Simulation summary

At the vdW-DF-cx level, Zn4HfGeSi2N8 (P1) shows a formation energy per atom of -0.97 eV atom⁻¹. According to WC, Cu3Au-type Ir3Pa (-2.4% biaxial strain in the (001) plane) has an electronic DOS in a window of about ±0.2 eV centered on the Fermi energy of 0.483 states/eV per atom and an average band velocity magnitude at EF of 6.196 10⁵ m/s. At the r2SCAN level, hexagonal zinc monoselenide shows a m.p. of 1673 K. Experimentally, ZnSe (P63mc) has a melting point of 1515 °C (hexagonal). According to SevenNet-l3i5+D3(BJ) (machine-learned potential), Na2Sr2CS (P-6) has a C44 of 28.83 GPa. According to LDA, ordered Mg0.75Zn0.25O (P4/mmm) (at 20 GPa) has a calculated smallest direct gap of 4.412 eV. According to PET-MAD-S 1.6 (machine-learned potential), half-Heusler MgCuSb (F-43m) has a lowest ω_opt(Γ) (< 0 if imaginary) of 165.1 1/cm. According to PBEsol, CdAg (Pm-3m) has an electronic DOS in a window of about ±0.2 eV centered on the Fermi energy of 0.247 states/eV per atom and an average band velocity magnitude at EF of 15.62 10⁵ m/s. According to PBEsol, Ag7InS4 (C2/m) has a directionally averaged hole effective mass (harmonic mean) of 0.638 m_e. According to PBE, CdHg3STe3 (Pmm2) has a ρ of 6.877 g/cm³, an average nearest-neighbor distance of 2.741 Å, a cell length a of 4.591 Å, a lattice parameter b of 9.202 Å, a c lattice constant of 6.454 Å and a mean distance between the mercury site and the 4 closest atoms of 2.800 Å. At the PBEsol level, ordered Nb0.75Ta0.25O2 (C222) (+1% biaxial strain in the (100) plane) (remark: doubtful) shows an electronic DOS in a window of about ±0.4 eV centered on the Fermi energy of 0.217 states/eV per atom. According to r2SCAN+D3(BJ), TaNbW2S8 (P1) (-3% biaxial strain in the (100) plane) has a maximum distance from Ta to its first-shell neighbors of 2.438 Å and an out-of-plane strain normal to (100) of 0.741 %. At the PET-OMAD-S (machine-learned potential) level, La2NiZnO6 (R-3) shows a mean atomic volume of 11.6 Å^3/atom.